First-principles data

Crystal, System, Theory, Remark, Result
β-Si3N4(0001) with 6.0 NH2 and 6.0 NH per nm², "surface N atom (bonded to 2 H, and to O of the adsorbate; accepting an H bond from N; 0.6 Å above the adsorbate-free surface's top heavy atom) beside reacted atomic O (turned into H2NO (with NH2 from the slab, on Si)), coverage 0.67 per nm²", r2SCAN ΔSCF on r2SCAN+rVV10 geometries, "its lab check passed, but had no case like this; other products may be lower; less sure, as electrons probably drifted into a level that the hole pulls down", "N 1s binding energy (referenced to the vacuum level of the adsorbate-free surface, calibrated to one measured line) 404.69 eV; N 1s chemical shift referenced to the substrate's own N 1s line 4.27 eV; N 1s core-level shift from the substrate line (final-state part only) 1.13 eV"
OH-terminated α-cristobalite SiO₂(101) bearing 4.9 single Si–OH groups per square nanometer, "N atom (in C9H17N2Zr; bonded to 2 C and Zr; accepting an H bond from O; one of 2 alike) of the adsorbed product of the step O-H* + ZrCp(NMe2)3 → O-Zr(C5H5)(NMe2)2* + HNMe2, adsorption density 0.61 nm⁻²", HSE06 ΔSCF on r2SCAN+rVV10 geometries, "its lab check passed, but had no case like this; the product may have lower forms", "N 1s binding energy (referenced to the vacuum level of the adsorbate-free surface, calibrated to one measured line) 403.51 eV"
clean Ir(111) surface, "N atom (in C4H13NSi2; bonded to H and 2 Si, and to Ir of the surface) of reacted SiMe3(NHSiMe3) (split into C4H13NSi2 (on Ir) and 2 × CH3 (on Ir)), adsorption density 0.98 nm⁻²", RPBE ΔSCF on r2SCAN+rVV10 geometries, "its lab check passed, but had no case like this; other products may be lower", N 1s core-level binding energy relative to EF (calibrated against one experimental peak) 398.04 eV
amorphous InGaZnO4 with 6.9 OH per nm², "N atom (in C8H25N4Sn; bonded to H, 2 C and Sn; donating an H bond to O) of reacted Sn(NMe2)4 (turned into C8H25N4Sn (with H from the slab, on Ga and O)), coverage 0.86 per nm²", HSE06 ΔSCF on r2SCAN+rVV10 geometries, "its lab check passed, but had no case like this; one small patch, and a learned potential made the glass; the surface is metastable, as it has a lower form; other products may be lower", "N 1s binding energy (referenced to the vacuum level of the adsorbate-free surface, calibrated to one measured line) 404.88 eV"
OH-terminated m-ZrO₂(1̄11) (4.5 bridging OH nm⁻²), "N atom (in C12H33HfN4; bonded to 2 C and Hf; one of 2 alike) of reacted Hf(NEtMe)4 (turned into C12H33HfN4 (with H from the slab, on O and Zr)), adsorption density 0.75 nm⁻²", HSE06 ΔSCF on r2SCAN+rVV10 geometries, "its lab check passed, but had no case like this; other products may be lower", "N 1s binding energy (referenced to the vacuum level of the adsorbate-free surface, calibrated to one measured line) 402.25 eV"
AlN(0001) with 75% NH₂ and 25% NH₃ on the top-layer Al sites, "surface N atom (bonded to 3 H and Al; donating an H bond to Cl, donating 2 H bonds to N; 0.1 Å below the adsorbate-free surface's top heavy atom) beside reacted HCl (split into Cl (with no bond to the surface) and H (on N)), adsorption density 1.00 nm⁻²", HSE06 ΔSCF on r2SCAN+rVV10 geometries, "its lab check passed, but had no case like this; the slab has an unscreened polarization field; the slab's own field lowers the top's lines by roughly 0.55 eV against the substrate's; other products may be lower", "N 1s binding energy (referenced to the vacuum level of the adsorbate-free surface, calibrated to one measured line) 402.99 eV; N 1s chemical shift referenced to the substrate's own N 1s line 2.23 eV"
clean (101̄0) surface of GaN, "surface N atom (bonded to 3 Ga, and to Si of the adsorbate; 0.2 Å above the adsorbate-free surface's top heavy atom) beside reacted SiMe3Cl (split into C2H6ClSi (on Ga and N) and CH3 (on Ga)), adsorption density 1.01 nm⁻²", r2SCAN ΔSCF on r2SCAN+rVV10 geometries, "its lab check passed, but had no case like this; other products may be lower", "N 1s binding energy (referenced to the vacuum level of the adsorbate-free surface, calibrated to one measured line) 402.46 eV; N 1s chemical shift referenced to the substrate's own N 1s line 0.68 eV; initial-state contribution to the N 1s core-level shift relative to the substrate peak 0.38 eV; N 1s core-level shift from the substrate line (final-state part only) 0.30 eV"
bare GaAs(110), "N atom (in C2H6N; bonded to 2 C, and to Ga of the surface) of the adsorbed product of the step SiMe3(NMe2) → SiMe3* + NMe2*, coverage 0.74 per nm²", HSE06 ΔSCF on r2SCAN+rVV10 geometries, "its lab check passed, but had no case like this; the product may have lower forms", "N 1s binding energy (referenced to the vacuum level of the adsorbate-free surface, calibrated to one measured line) 402.04 eV"
"Mo(110), with half a layer of O in threefold hollows (2×1)", "N atom (in C6H18HfN3; bonded to 2 C and Hf; one of 2 alike) of reacted Hf(NMe2)4 (split into C6H18HfN3 (on Mo and O) and C2H6N (on Mo)), coverage 0.89 per nm²", r2SCAN ΔSCF on r2SCAN+rVV10 geometries, "its lab check passed, but had no case like this; other products may be lower; the hole is probably overscreened in this small cell", N 1s core-level binding energy relative to EF (calibrated against one experimental peak) 397.93 eV
clean (100) surface of TiN, "surface N atom (bonded to 5 Ti, and to Zr of the adsorbate; 0.1 Å above the adsorbate-free surface's top heavy atom) beside intact adsorbed ZrCl4, adsorption density 0.86 nm⁻²", PBEsol ΔSCF on r2SCAN+rVV10 geometries, "its lab check passed, but had no case like this", N 1s core-level binding energy relative to EF (calibrated against one experimental peak) 397.85 eV; N 1s chemical shift referenced to the substrate's own N 1s line 0.42 eV
clean (110) surface of RuAl, "N atom (bonded to 2 C and Al, and to Ru of the surface; one of 2 alike) of intact adsorbed Al(NMe2)3, adsorption density 1.00 nm⁻²", RPBE ΔSCF on r2SCAN+rVV10 geometries, "its lab check passed, but had no case like this", N 1s core-level binding energy relative to EF (calibrated against one experimental peak) 398.60 eV
hydroxylated m-HfO₂(1̄11) slab with 2.3 singly coordinated and 2.3 bridge-bonded OH groups per nm² of surface, "N atom (in C6H18HfN3O3; bonded to 2 C and Hf, and to Hf of the surface; one of 2 alike) of the adsorbed product of the step O-Hf(NMe2)3* + O3 → O-Hf(NMe2)2(NMeCH2-OOOH)* (earlier: Hf(NMe2)4 binds at O-H and loses NMe2 as HNMe2), adsorption density 0.76 nm⁻²", PBEsol ΔSCF on r2SCAN+rVV10 geometries, "its lab check passed, but had no case like this; the product may have lower forms", "N 1s binding energy (referenced to the vacuum level of the adsorbate-free surface, calibrated to one measured line) 403.22 eV"
bare α-Al2O3(0001), "N atom (bonded to H, C and Si, and to Al of the surface; one of 2 alike) of intact adsorbed SiH2(NHtBu)2, coverage 0.73 per nm²", PBEsol ΔSCF on r2SCAN+rVV10 geometries, "its lab check passed, but had no case like this; partly dissociated, with a bond stretched by over 18%; a bond of the surface opens", "N 1s binding energy (referenced to the vacuum level of the adsorbate-free surface, calibrated to one measured line) 403.55 eV"
clean Si(100)-p(2×2) with buckled dimers, "N atom (bonded to 2 C and Sn; N-C 1.44 to 1.46 Å, N-Sn 2.06 Å; one of 2 alike) of intact adsorbed Sn(NMe2)4, adsorption density 0.85 nm⁻²", r2SCAN ΔSCF on r2SCAN+rVV10 geometries, "its lab check passed, but had no case like this; at best metastable, as a reacted form is lower", "N 1s binding energy (referenced to the vacuum level of the adsorbate-free surface, calibrated to one measured line) 403.06 eV"
clean Ru(0001) surface, "N atom (in C6H18HfN3; bonded to 2 C and Hf) of the adsorbed product of the step Hf(NMe2)4 → Hf(NMe2)3* + NMe2*, adsorption density 0.99 nm⁻²", RPBE ΔSCF on r2SCAN+rVV10 geometries, "its lab check passed, but had no case like this; the product may have lower forms; the hole is probably overscreened in this small cell", N 1s core-level binding energy relative to EF (calibrated against one experimental peak) 398.04 eV
clean (001)-oriented C54 TiSi₂ surface, "N atom (in H7NSi3; bonded to 3 Si, and to Ti of the surface) of reacted trisilylamine (split into H8NSi3 (on Si and Ti) and H (on Si and Ti)), adsorption density 0.64 nm⁻²", r2SCAN ΔSCF on r2SCAN+rVV10 geometries, "its lab check passed, but had no case like this; the thin slab distorts; the surface is metastable, as it has a lower form; other products may be lower", N 1s core-level binding energy relative to EF (calibrated against one experimental peak) 397.73 eV
nitrided SiO2 on 4H-SiC(11-20), N atom (bonded to 3 Si at 1.69 to 1.85 Å; 1.7 Å from the defect's centre; 0.8 Å into the 4H-SiC from the interface) at a Si dangling bond (backed by two C and one N) (charge +1; 0.9 Å into the 4H-SiC from the interface) in a stack, PBEsol ΔSCF on HSE06 geometries, atoms' shifts narrowly missed their lab check; one small model of the interface, "binding energy of the nitrogen 1s core level from the top of the 4H-SiC valence band, calibrated using one experimental line 397.74 eV"